Compound & Space group & Case & Method & Remark & Result \\
\hline
TiRuFeGe & F-43m & neutral Ge vacancy, 32-atom cell & r²SCAN+rVV10 & doubtful & total spin moment per cell 3.906 μ_B; largest single-site spin moment (m$_{max}$) 1.843 μ_B \\
Ru$_{7}$Rh$_{2}$Pt$_{5}$ & #156 & Fe-on-Rh substitution (next to 3 Pt, 6 Rh and 3 Ru), 25% Fe & r2SCAN & doubtful & total spin moment per cell 2.281 μ_B \\
Sr$_{2}$ZrMnO$_{6}$ & #225 & F-on-O substitution, 1 in 24 & r2SCAN & not the ground state & total spin moment per cell 13 μ_B; largest single-site spin moment (m$_{max}$) 3.392 μ_B \\
trigonal LiNbO$_{3}$ & - & Ta-on-Li substitution, 1 in 14 & r2SCAN & - & total spin moment per cell 4 μ_B; largest single-site spin moment (m$_{max}$) 0.264 μ_B \\
Ta$_{4}$Co$_{7}$Ag & #166 & neutral Ta vacancy defect (next to 3 Ag, 9 Co and 4 Ta), 36-atom cell & PBEsol & doubtful: two programs disagree under PBEsol & total spin moment per cell 0.000 μ_B \\
CrN & #139 & Sb-on-Cr substitution, 1 in 16 & HISS & - & total spin moment per cell 2.434 μ_B; largest single-site spin moment (m$_{max}$) 2.823 μ_B \\
Ba$_{2}$TiFeO$_{6}$ & #225 & neutral Ti vacancy defect, 40-atom cell & HSEsol & - & total spin moment per cell 12.43 μ_B; largest single-site spin moment (m$_{max}$) 3.016 μ_B \\
2H-YCuO2 & P63/mmc & Ta substituting for Y, 25% Ta & PBEsol & doubtful & total spin moment per cell 0.469 μ_B; largest single-site spin moment (m$_{max}$) 0.195 μ_B \\
cubic CsVF$_{3}$ & - & neutral vanadium vacancy defect, 40-atom cell & PBEsol & doubtful: the moment doesn't fit the electron count, so bands are partly filled on this k-mesh & total spin moment per cell 1.221 μ_B; largest single-site spin moment (m$_{max}$) 2.349 μ_B \\
Ca3NSb & P63/mmc & Si substituting for Sb, 1 in 6 & LDA & doubtful & total spin moment per cell 0.003 μ_B; largest single-site spin moment (m$_{max}$) 0.000 μ_B \\
GaBNP & - & Zn-on-Ga substitution in a sheet, 1 in 8 & r2SCAN & doubtful: the moment doesn't fit the electron count, so bands are partly filled on this k-mesh & total spin moment per cell 0.778 μ_B; largest single-site spin moment (m$_{max}$) 0.135 μ_B \\
3R-CuInO$_{2}$ & - & Ir-on-Cu substitution, 1 in 13 & r²SCAN+D3(BJ)-ATM & - & total spin moment per cell 2 μ_B; largest single-site spin moment (m$_{max}$) 1.161 μ_B \\
CaMnGe$_{2}$O$_{7}$ & #5 & vanadium-on-Ge substitution, 1 in 6 & optB86b-vdW+U & - & total spin moment per cell 9.996 μ_B; largest single-site spin moment (m$_{max}$) 3.815 μ_B \\
CdSb$_{2}$O$_{6}$ & #162 & Mo-on-Sb substitution, 1 in 6 & LDA & - & total spin moment per cell 0.926 μ_B; largest single-site spin moment (m$_{max}$) 0.607 μ_B \\
ZrTiO4 & I41md & neutral O vacancy (next to 2 Ti and 1 Zr), 36-atom cell & r²SCAN-L & - & total spin moment per cell 2 μ_B; largest single-site spin moment (m$_{max}$) 0.425 μ_B \\
FeSb4 & C2221 & neutral N interstitial, 30-atom cell & r²SCAN+rVV10 & - & total spin moment per cell 1 μ_B; largest single-site spin moment (m$_{max}$) 1.444 μ_B \\